First-principles data

Q: What does r2SCAN give for IrMg₄ in I4/m?
A: The states at Fermi level with spin-orbit coupling is 0.35 per eV per atom and the cohesive energy with spin-orbit coupling is 2.85 eV/atom.

Q: What does r2SCAN give for Fe₂Mn₄P₃ in Amm2?
A: The site moments (Fe) is 2.67 μB.

Q: What does r2SCAN give for Y2NiAl7 in I41md?
A: The bulk modulus is 89 GPa.

Q: What does r2SCAN give for V₂RhBaO₈ in P3̄?
A: The electron density of states mass is 18 m_e, the effective density of conduction states at 300 K is 1.9e+21 per cm³, the distance to the next conduction band of its spin is 1.75 eV, the hole mass is 7.2 m_e, the hole density of states mass is 13 m_e and the effective density of valence states at 300 K is 1.2e+21 per cm³.